Formula	Space group	System	lab value	Method	Remark	Formation energy [eV/atom]
MgZr3Pt2PdAl2	Amm2, orthorhombic	-	-	PET-OMAD-S (machine-learned potential)	-	-0.87
LaRhP	I41md	-	-	HSE06 hybrid DFT	doubtful: it includes the strain energy of another functional's geometry	-1.47
Ta2NbRu	Fm-3m	-	-	DFT-LDA	doubtful: it includes the strain energy of another functional's geometry	-0.24
Sc3AlGe2Se2	I4/mmm	-	-	SevenNet-0 (machine-learned potential)	-	-0.97
MgCd3SeSTe2	Cm, monoclinic	-	-	TM	-	-0.61
SrMoO4	I4_1/amd, tetragonal	-	SrMoO4 (I41/a): formation enthalpy = -370.3 kcal/mol (298 K)	HSE06 hybrid DFT	-	-2.60
Rb2K2Mg4BiSb3	I4mm, tetragonal	-	-	PET-OMAD-S (machine-learned potential)	-	-0.57
Ba2H2BrCl3	Pm, monoclinic	-	-	r2SCAN meta-GGA	-	-2.14
La2Pd2Au3	C2/m	-	-	r2SCAN meta-GGA	-	-0.84
Ti2Ir2SiGe	P-6m2	-	-	vdW-DF-cx	-	-0.80
WMo2ReS8	Cm	sheet, 1 layer	-	r2SCAN+D3(BJ)	-	-0.78
NiSnSb2	P3m1, trigonal	-	-	HSE06 hybrid DFT	doubtful: it includes the strain energy of another functional's geometry	0.11
AgGaS2O8	C2/m	-	-	HSE06 hybrid DFT	-	-1.46
Mg6AgAl	I4/mmm	-	-	DFT (PBEsol)	-	-0.03
InGaAl2S4Se2	Cm, monoclinic	-	-	rev-vdW-DF2	-	-0.83
Ni4Au2Cu3	C2/m, monoclinic	-	-	DFT (PBEsol)	-	0.05